{"formula": "CoCl2* on Co/Si-terminated CoSi(100) precovered with 6.8 CH3/nm²", "case": "A = 1.17 nm²", "xc": "optB88-vdW//rev-vdW-DF2", "remark": "the same calculation in rev-vdW-DF2 missed its lab check on clean surfaces; the layer rearranges into a higher form than its reference, and a lower one may exist", "adsorption energy (negative values indicate binding) [eV]": -2.73, "shift in adsorption energy vs. the clean surface (positive if weaker) [eV]": 1.12}
{"formula": "Mo((CH3)3CN)2(N(CH3)2)2 adsorbed on Mo(321) precovered with 5.4 CO per nm²", "case": "A = 1.67 nm²", "xc": "rev-vdW-DF2", "remark": "this method missed its lab check on clean surfaces", "adsorption energy (negative values indicate binding) [eV]": -3.29}
{"formula": "aniline adsorbed on bare amorphous Al2O3", "case": "0.90 intact molecules per nm²", "xc": "RPBE-D3//r2SCAN+rVV10", "remark": "not checked against measurements; one small patch, and a learned potential made the glass", "E_ads (negative for stable adsorption) [eV]": -1.61}
{"formula": "Al(iPr-amd)(CH3)2 adsorbed on Co(0001)", "case": "iPr-amd: N,N'-diisopropylacetamidinate", "xc": "optB88-vdW//rev-vdW-DF2", "remark": "the same calculation in rev-vdW-DF2 missed its lab check; some starts fell apart, so it may be short-lived", "adsorption energy (negative values indicate binding) [eV]": -1.30, "E_form using solid Al and CH4, NH3 and H2 gases as references [eV]": 5.06}
{"formula": "RuCl2(CO)3 adsorbed on Al-terminated RuAl(100) precovered with 14.9 Al per nm²", "case": "1.61 nm² cell", "xc": "rev-vdW-DF2", "remark": "this method missed its lab check on clean surfaces; the surface itself rearranges; it may split as it lands; the layer is metastable", "adsorption energy (negative values indicate binding) [eV]": -4.17}
{"formula": "I adatom on Rh(111) precovered with 1.3 hexafluoroacetylacetonate per nm²", "case": "1.57 nm² cell, hfac: hexafluoroacetylacetonate", "xc": "rev-vdW-DF2", "remark": "this method missed its lab check on clean surfaces", "adsorption energy (negative values indicate binding) [eV]": -3.48}
{"formula": "Ti(NMe2)4 adsorbed on W(110), with half a layer of O in threefold hollows (2×1)", "case": "0.88 intact molecules per nm²", "xc": "r2SCAN+rVV10", "remark": "not checked against measurements; at best metastable, as a reacted form is lower in r2SCAN+rVV10", "E_ads (negative for stable adsorption) [eV]": -1.98}
{"formula": "Zr(NEtMe)4 adsorbed on hydroxylated bixbyite Y2O3(111), with 3.1 bridging OH per nm²", "case": "0.52 intact molecules per nm²", "xc": "ωB97M-V//r2SCAN+rVV10", "remark": "not checked against measurements", "E_ads (negative for stable adsorption) [eV]": -2.45}
{"formula": "Al(CH3CH(CH2)CH3)F2 adsorbed on Al-terminated D0₂₃-ZrAl3(110)", "xc": "r2SCAN+rVV10//rev-vdW-DF2", "remark": "the same calculation in rev-vdW-DF2 missed its lab check", "adsorption energy (negative values indicate binding) [eV]": -2.41, "E_form using solid Al and CH4, HF and H2 gases as references [eV]": -2.25}
{"formula": "NF3 adsorbed on bare rutile SnO2(110)", "case": "coverage 0.78 per nm², intact", "xc": "r2SCAN+rVV10", "remark": "not checked against measurements; depends on the slab's thickness; at best metastable, as a reacted form is lower in r2SCAN+rVV10", "E_ads (negative for stable adsorption) [eV]": -0.57}
{"formula": "Al(CH3)2Cl adsorbed on Al-terminated θ-CuAl2(001) precovered with 3.8 (Cp) per nm²", "case": "1.83 nm² cell", "xc": "RPBE//rev-vdW-DF2", "remark": "the same calculation in rev-vdW-DF2 missed its lab check on clean surfaces; the surface itself rearranges; an adsorbed state may be short-lived; the search may have missed a lower arrangement of the layer", "adsorption energy (negative values indicate binding) [eV]": -0.07}
{"formula": "Hf(NEtMe)4 adsorbed on bare β-Si3N4(0001)", "case": "0.67 intact molecules per nm²", "xc": "ωB97M-V//r2SCAN+rVV10", "remark": "not checked against measurements; partly dissociated, with a bond stretched by over 18%; the surface is metastable, as it has a lower form", "E_ads (negative for stable adsorption) [eV]": -8.82}
{"formula": "HCOOH adsorbed on bare InP(110)", "case": "coverage 0.68 per nm², intact", "xc": "HSE06-D3//r2SCAN+rVV10", "remark": "the same calculation in r2SCAN+rVV10 missed its lab check", "E_ads (negative for stable adsorption) [eV]": -0.96}
{"formula": "Sn(NMe2)4 adsorbed on a free monolayer of h-BN", "case": "0.74 intact molecules per nm²", "xc": "ωB97M-V//r2SCAN+rVV10", "remark": "not checked against measurements", "E_ads (negative for stable adsorption) [eV]": -0.80}
{"formula": "Co(CO)4 adsorbate on the Al/Co-terminated CoAl(110) slab with a pre-existing Co adlayer of 17.6 atoms nm⁻²", "case": "A = 0.91 nm²", "xc": "rev-vdW-DF2", "remark": "this method missed its lab check on clean surfaces; an adsorbed state may be short-lived; it may split as it lands", "adsorption energy (negative values indicate binding) [eV]": -4.42}
{"formula": "nitrogen adatom on the clean GaP (110) surface", "case": "0.80 adsorbates per nm²", "xc": "RPBE-D3//r2SCAN+rVV10", "remark": "the same calculation in r2SCAN+rVV10 missed its lab check; a bond of the surface opens", "E_ads (negative for stable adsorption) [eV]": -3.54, "adsorption energy relative to ½ N2 [eV]": 1.52}